Simulation summary

Rh_2 cluster on Si(111):H with each top-layer Si atom bonded to one H, lowest-energy configuration found, surface reaction allowed | HSE06+D3(BJ)//r²SCAN+rVV10 (remark: the same calculation in r2SCAN+rVV10 missed its lab check; it reacts with the surface, and a lower structure may well be missing) | binding energy per atom against isolated adatoms (positive if bound): 0.08 eV | binding energy per atom against free atoms (positive if bound): 4.13 eV
In_2 on clean Ti-terminated TiN(111), most favorable adsorption geometry found, cluster unreacted with the surface | DFT-PBEsol (remark: the same calculation in r2SCAN+rVV10 missed its lab check; the slab's magnetism may be an artefact) | binding energy per atom against isolated adatoms (positive if bound): 0.15 eV | energy to detach one atom as an isolated adatom: 0.30 eV | binding energy per atom against free atoms (positive if bound): 3.42 eV